DFT results

| Formula | Case | Functional | Remark | Arrhenius activation energy for reaction from the adsorbed state (250 °C) [eV] | log10 of the rate constant from the adsorbed state in s⁻¹ at 250 °C | log10 of the back-reaction rate constant in s⁻¹ at 250 °C | log10 γ (γ = reaction probability per collision) at 250 °C |
|---|---|---|---|---|---|---|---|
| amorphous SiO2 with 4.1 OH per nm² | reaction C2H3O2* + H2O → AcOH + OH* at a full inhibitor layer of acetic acid (bound by AcOH + OH* → C2H3O2* + H2O; 3.4 per nm²), 1.45 nm² cell, gas at 10 Pa | transition-state theory on ωB97M-V//r2SCAN+rVV10 | r2SCAN+rVV10 missed its lab check on layers' densities and losses; one patch of a glass that a learned potential made; the saddle covers only part of the step; the slab has a lower form | 0.55 | 6.3 | 6.5 | -5.6 |